DFT results

| Crystal | Case | Functional | Remark | O 1s chemical shift in binding energy, referenced to the average of all O sites in the defect-free film [eV] |
|---|---|---|---|---|
| InGaZnO$_{4}$ in the amorphous phase | O atom (neighbours Zn at 2.09 Å (which has 3 O), In at 2.10 Å (6 O), In at 2.25 Å (5 O), In at 2.33 Å (6 O); 2.57 Å from the defect) at an O vacancy (charge 0; the missing O was bonded to 1 In, 1 Ga and 2 Zn; nearest metals Zn at 1.5 Å, Ga at 2.0 Å, Zn at 2.3 Å, In at 2.9 Å and Ga at 3.3 Å) | r²SCAN ΔSCF | not checked against measurements; a learned potential made the glass | -0.06 |